{"compound": "W₃MoS₆Te₂", "space_group": "P3m1, trigonal", "method": "PBEsol", "theoretical E_gap (HOMO-LUMO) [eV]": 0.029}
{"compound": "HfTi₂SnS₈", "space_group": "P2/m, monoclinic", "system": "point defect Hfᵢ⁰, 24 atoms per supercell", "method": "GAM", "theoretical E_gap (HOMO-LUMO) [eV]": 0.000}
{"compound": "TeO3", "space_group": "R-3c", "system": "Pd substituting for Te, 1 in 8", "method": "DD-RSH-CAM", "theoretical E_gap (HOMO-LUMO) [eV]": 1.031, "total spin moment per cell [Bohr magnetons]": 2, "largest atomic spin magnetic moment [Bohr magnetons]": 0.283}
{"compound": "HfSnO₄", "space_group": "Pmmm, orthorhombic", "system": "point defect V_Sn⁰ (site 2 of 2), 24 atoms per supercell", "method": "DD-RSH-CAM", "theoretical E_gap (HOMO-LUMO) [eV]": 0.772, "total spin moment per cell [Bohr magnetons]": 4, "largest atomic spin magnetic moment [Bohr magnetons]": 0.706}
{"compound": "alpha-quartz SiO2", "space_group": "P3221", "system": "Ir substituting for Si, 1 in 9", "method": "r²SCAN", "theoretical E_gap (HOMO-LUMO) [eV]": 0.838}
{"compound": "Eu₂CoS₂Te₂O₁₄", "space_group": "P1̄, triclinic", "method": "HISS", "theoretical E_gap (HOMO-LUMO) [eV]": 0.094, "largest atomic spin magnetic moment [Bohr magnetons]": 6.422}
{"compound": "GaAl₂P₃", "space_group": "P3m1, trigonal", "system": "point defect V_P⁰ (next to 4 Al), 24 atoms per supercell", "method": "HSE06+D3(BJ)", "theoretical E_gap (HOMO-LUMO) [eV]": 0.000}
{"compound": "Ag₂CdSnS₃Se", "space_group": "Cm, monoclinic", "system": "point defect Mg_Ag, 1 out of 8", "method": "HSE06", "theoretical E_gap (HOMO-LUMO) [eV]": 0.000}
{"compound": "InVO₄-V", "system": "point defect Mn_In, 1 out of 4", "method": "r2SCAN+rVV10", "theoretical E_gap (HOMO-LUMO) [eV]": 0.313}
{"compound": "InGa₅Al₂N₈", "space_group": "P4̄m2, tetragonal", "system": "point defect Si_N (next to 1 Al and 3 Ga), 1 out of 16", "method": "TM", "theoretical E_gap (HOMO-LUMO) [eV]": 0.132}
{"compound": "ordered GaP₀.₆₂₅Sb₀.₃₇₅", "space_group": "Pm, monoclinic", "system": "point defect Ga_P⁰ (site 4 of 5), 32 atoms per supercell", "method": "LDA", "theoretical E_gap (HOMO-LUMO) [eV]": 0.000}
{"compound": "W₂SSe₂Te", "space_group": "P3m1, trigonal", "system": "point defect V_W⁰ (next to 3 Se and 3 Te), 24 atoms per supercell", "method": "optB88-vdW", "theoretical E_gap (HOMO-LUMO) [eV]": 0.000}
{"compound": "NaCl-type SnTe", "system": "point defect Ru_Sn, 1 out of 16", "method": "HSE06", "theoretical E_gap (HOMO-LUMO) [eV]": 0.134}
{"compound": "Ga₃AlAs₂Sb₂", "space_group": "Cmm2, orthorhombic", "system": "point defect Be_Al, 1 out of 4", "method": "PBEsol", "theoretical E_gap (HOMO-LUMO) [eV]": 0.000}
{"compound": "Ba₃In₂O₄S₂", "space_group": "I4/mmm, tetragonal", "system": "point defect V_S⁰, 33 atoms per supercell", "method": "PBEsol", "theoretical E_gap (HOMO-LUMO) [eV]": 0.000}
{"compound": "epsilon-FeSi", "space_group": "P213", "method": "LDA", "theoretical E_gap (HOMO-LUMO) [eV]": 0.136}
{"compound": "Cd₃Zn₂S₃Te₂", "space_group": "Cm, monoclinic", "system": "point defect Ga_Cd (site 3 of 3), 1 out of 9", "method": "PBEsol", "remark": "doubtful: the moment doesn't fit the electron count, so bands are partly filled on this k-mesh", "theoretical E_gap (HOMO-LUMO) [eV]": 0.000}
{"compound": "hexagonal-diamond Ge", "space_group": "P63/mmc", "system": "B substituting for Ge, 1 in 48", "method": "vdW-DF-cx", "theoretical E_gap (HOMO-LUMO) [eV]": 0.000}
{"compound": "Cd₇Se₃Te₄", "space_group": "R3m, rhombohedral", "system": "point defect As_Te (site 1 of 4), 1 out of 12", "method": "MS1", "remark": "doubtful: the moment doesn't fit the electron count, so bands are partly filled on this k-mesh", "theoretical E_gap (HOMO-LUMO) [eV]": 0.000}
{"compound": "Ag₃VSe₄", "space_group": "Pmn2₁, orthorhombic", "system": "point defect Hf_V, 1 out of 4", "method": "PBEsol", "theoretical E_gap (HOMO-LUMO) [eV]": 0.000}
{"compound": "diamond cubic Si", "space_group": "Fd-3m", "system": "Co substituting for Si, 1 in 32", "method": "HSE06", "theoretical E_gap (HOMO-LUMO) [eV]": 0.000, "total spin moment per cell [Bohr magnetons]": 1, "largest atomic spin magnetic moment [Bohr magnetons]": 1.535}
{"compound": "SiC", "space_group": "P3m1, trigonal", "system": "point defect Li_Si (site 5 of 5), 1 out of 35", "method": "HISS", "theoretical E_gap (HOMO-LUMO) [eV]": 1.315, "total spin moment per cell [Bohr magnetons]": 3, "largest atomic spin magnetic moment [Bohr magnetons]": 0.419}
{"compound": "marcasite FeS2", "space_group": "Pnnm", "system": "neutral Fe interstitial, 24-atom cell", "method": "LDA", "theoretical E_gap (HOMO-LUMO) [eV]": 0.000}
{"compound": "Sr₂Ti₃O₈", "space_group": "C2/m, monoclinic", "system": "point defect In_Ti (site 2 of 2), 1 out of 6", "method": "RS-DDH", "theoretical E_gap (HOMO-LUMO) [eV]": 2.673, "total spin moment per cell [Bohr magnetons]": 1, "largest atomic spin magnetic moment [Bohr magnetons]": 0.498}
{"compound": "CaTiF₆", "space_group": "Fm3̄m, cubic", "system": "point defect O_F, 1 out of 24", "method": "HSE06", "theoretical E_gap (HOMO-LUMO) [eV]": 2.841, "total spin moment per cell [Bohr magnetons]": 1, "largest atomic spin magnetic moment [Bohr magnetons]": 0.763}
{"compound": "Zr₂Sn₂PtS₁₀", "space_group": "P3̄m1, trigonal", "system": "point defect Liᵢ⁰, 45 atoms per supercell", "method": "r2SCAN+D3(BJ)", "theoretical E_gap (HOMO-LUMO) [eV]": 0.000}
{"compound": "FeAl₃", "space_group": "P4₂/mnm, tetragonal", "system": "point defect Os_Fe, 1 out of 8", "method": "LDA", "theoretical E_gap (HOMO-LUMO) [eV]": 0.053}
{"compound": "CaP2N4", "space_group": "Cc", "system": "Mo substituting for P (site 2 of 2), 1 in 8", "method": "N12", "theoretical E_gap (HOMO-LUMO) [eV]": 0.198}
{"compound": "In₄Ga₃As₇", "space_group": "P1, triclinic", "system": "point defect V_In⁰ (site 3 of 4), 28 atoms per supercell", "method": "PBEsol", "theoretical E_gap (HOMO-LUMO) [eV]": 0.000}
{"compound": "AgInSe2", "space_group": "R-3m", "system": "Ru substituting for Ag, 1 in 13", "method": "MS-B86bl", "theoretical E_gap (HOMO-LUMO) [eV]": 0.000}
{"compound": "Ga₅AlN₆", "space_group": "Pm, monoclinic", "system": "point defect V_Ga⁰ (site 1 of 5), 24 atoms per supercell", "method": "HSE06", "theoretical E_gap (HOMO-LUMO) [eV]": 0.964, "total spin moment per cell [Bohr magnetons]": 3, "largest atomic spin magnetic moment [Bohr magnetons]": 0.675}
{"compound": "rhombohedral ScF₃", "space_group": "R3̄c, rhombohedral", "system": "point defect Fᵢ⁰, 32 atoms per supercell", "method": "DD-RSH-CAM", "theoretical E_gap (HOMO-LUMO) [eV]": 8.485, "total spin moment per cell [Bohr magnetons]": 1, "largest atomic spin magnetic moment [Bohr magnetons]": 0.512}